{"formula": "monoclinic aluminum gallium sulfide Al2GaS3", "sg": "No. 12", "xc": "r²SCAN+D3(BJ)", "ΔEf [eV/atom]": -0.95}
{"formula": "cubic intermetallic ZrCd3", "sg": "No. 221", "xc": "r2SCAN", "ΔEf [eV/atom]": -0.13}
{"formula": "Ru4Pt", "sg": "Immm", "xc": "PBEsol", "ΔEf [eV/atom]": 0.04}
{"formula": "Ta3NbN5", "sg": "Cm", "xc": "r2SCAN", "ΔEf [eV/atom]": -1.29}
{"formula": "Hf3Sb4", "sg": "I4/mmm", "xc": "PET-OMAD-S (machine-learned potential)", "ΔEf [eV/atom]": -0.48}
{"formula": "tetragonal Hg3S2Se", "sg": "No. 115", "xc": "PBEsol", "remark": "doubtful: two programs disagree under PBEsol", "ΔEf [eV/atom]": -0.22}
{"formula": "hexagonal magnesium copper germanide Mg2Cu3Ge", "sg": "No. 194", "xc": "PBEsol", "ΔEf [eV/atom]": -0.23}
{"formula": "hexagonal cesium sodium palladium silicide CsNaPdSi2", "sg": "No. 187", "xc": "HSE06", "ΔEf [eV/atom]": 0.01}
{"formula": "RhCu5", "sg": "R32", "xc": "optB88-vdW", "remark": "doubtful: it includes the strain energy of another functional's geometry", "ΔEf [eV/atom]": 0.04}
{"formula": "trigonal scandium silver telluride ScAgTe2", "sg": "No. 156", "xc": "PBEsol", "ΔEf [eV/atom]": -0.73}
{"formula": "trigonal Ga4Al4Se7S", "sg": "No. 156", "xc": "r²SCAN+D3(BJ)", "ΔEf [eV/atom]": -0.77}
{"formula": "triclinic C7H5Br2NO2", "sg": "No. 2", "xc": "LDA", "remark": "doubtful: it includes the strain energy of another functional's geometry", "ΔEf [eV/atom]": -0.27}
{"formula": "orthorhombic intermetallic MnFeCo6", "sg": "No. 65", "xc": "PET-OMat-S (machine-learned potential)", "ΔEf [eV/atom]": 0.05}
{"formula": "monoclinic C5H4N2Se2", "sg": "No. 11", "xc": "PBEsol+D3(BJ)", "remark": "doubtful: it includes the strain energy of another functional's geometry", "ΔEf [eV/atom]": 0.14}
{"formula": "hexagonal CsPbCO3F", "sg": "No. 187", "xc": "HSE06", "ΔEf [eV/atom]": -1.85}
{"formula": "PdRuSi2", "sg": "P4mm", "xc": "r2SCAN", "ΔEf [eV/atom]": -0.45}